First-principles data

Q: What does HSE06 hybrid DFT give for ScHfZr2 (space group Pnma)?
A: The density of states within about 0.4 eV of the Fermi level is 0.651 states/eV per atom.

Q: What does r2SCAN+SOC give for a two-dimensional crystal of ordered PtS$_{0.5}$Se$_{1.5}$ (remark: doubtful)?
A: The electron affinity is 4.6 eV.